{"formula": "B2 NiAl", "sg": "Pm-3m", "case": "Hf_{Ni}", "xc": "PBEsol", "remark": "not checked against measurements", "one third of the trace of the isotropic elastic dipole tensor, Tr(P)/3 (positive if the defect expands the lattice) [eV]": 16.8}
{"formula": "4H-SiC", "sg": "P63mc", "case": "O_{i}–N_{C}, 4H polytype, charge 0, spin 1/2, on the quasi-cubic site of C, about Cs symmetry, nucleus: Si with 1 N at 1.81 Å and 3 C at 1.87 Å, 2.73 Å from the atom with the most spin", "xc": "PBEsol on HSE06 geometries", "remark": "this charge is never the stable one", "integrated spin magnetization in the atom's Voronoi volume [electrons]": 0.054}
{"formula": "gas-phase reaction GeMe3(iBu) → GeHMe3 + Me2C=CH2", "xc": "r²SCAN-D4//PBE0-D3(BJ)", "remark": "not checked against measurements", "enthalpy change of the reaction at 298 K [kJ/mol]": 93.1}
{"formula": "clean Si(111)-2×2 with adatoms", "case": "band of the symmetric P-H stretch of PH2 bonded to Si (one mode per cell) at the reacting site after the step PH3(g) → PH2* + H* (at an adatom and the nearest rest atom (bare Si and bare Si)), cell covering 1.5 square nanometres", "xc": "r²SCAN+rVV10", "remark": "the product may have lower forms", "band position (harmonic approximation) [cm⁻¹]": 2350, "band position with Morse anharmonic correction [cm⁻¹]": 2258, "harmonic frequency of the deuterated isotopologue (D replacing H) [cm⁻¹]": 1685}
{"formula": "monoclinic ZrO2", "sg": "P21/c", "case": "Cl_{O}, charge 0, spin 1/2, on the O site with 3 Zr at a mean 2.09 Å, about C1 symmetry, nucleus: Zr with 7 O at 2.06 to 2.30 Å, 3.3 Å from the atom with the most spin", "xc": "PBEsol on HSE06 geometries", "remark": "hardly checked against measurements for such a metal; the orbital term is left out, and may be large; the isotropic part lacks core polarization", "⁹¹Zr anisotropic hyperfine coupling constant b (A∥ = a + 2b) [MHz]": -1.00}
{"formula": "the gas-phase ligand exchange MoO2I2 + Zn(C2H5)2 → MoO2(C2H5)I + Zn(C2H5)I", "xc": "r²SCAN-D4//ωB97X-D3(BJ)", "remark": "not checked against measurements", "ΔH of reaction at 298 K [kJ/mol]": -61.2}
{"formula": "gas-phase reaction BiH2(CF3) → BiH2 + CF3", "xc": "CCSD(T)//PBE0-D3(BJ)", "remark": "not checked against measurements", "BDE_298 [kJ/mol]": 204.2}
{"formula": "tin substituted for nickel at the (110) twin boundary in MnP-structured NiSi", "case": "with 1.47 solute atoms per square nanometre", "xc": "LAK + Landauer transport", "remark": "the same calculation in r2SCAN missed its lab check on pure metals' clean boundaries; may not be converged", "segregation-induced change in GB specific resistance [fΩ m²]": 0.050, "RA [fΩ m²]": 1.24, "mean electron reflection probability [%]": 42.6, "Landauer conductance per unit area [×10¹⁵ S/m²]": 0.3440}
{"formula": "MoO2(NH3)Cl2* → MoO2(NH2)Cl2* + H* on the Mo/N-terminated β-Mo2N(001) surface", "xc": "RPBE//rev-vdW-DF2", "remark": "only an estimate, as no saddle converged", "reaction barrier measured from the adsorbed reactant [eV]": 2.14}
{"formula": "reaction Co(cyclo[CCHCHCHCH])(Cp)* → Co(Cp)* + cyclo[CCHCHCHCH]* on Co/Si-terminated CoSi(100)", "xc": "r²SCAN+rVV10//rev-vdW-DF2", "remark": "this method puts whole depositions too far uphill; the slab's lower magnetic state isn't used", "ΔE of reaction with adsorbates at infinite separation [eV]": -0.34}
{"formula": "isolated neutral Mn–Os atom pair", "case": "energy: CM frame, scattering: classical, potential: repulsive part, state: lowest found", "xc": "scalar-relativistic ωB97M-V", "remark": "not checked against measurements", "diffusion cross-section Q⁽¹⁾ at E = 100 eV [Å²]": 3.91, "diffusion cross-section Q⁽¹⁾ at E = 300 eV [Å²]": 2.62, "diffusion cross-section Q⁽¹⁾ at E = 1000 eV [Å²]": 1.54, "diffusion cross-section Q⁽¹⁾ at E = 3000 eV [Å²]": 0.857}
{"formula": "elementary step Al(CH2CHCH2)I2* → Al(CH2CHCH2)I* + I* at the Al/Rh-terminated (110) surface of RhAl", "xc": "optB88-vdW//rev-vdW-DF2", "remark": "this method puts whole depositions too far uphill", "ΔE of reaction with adsorbates at infinite separation [eV]": -0.02}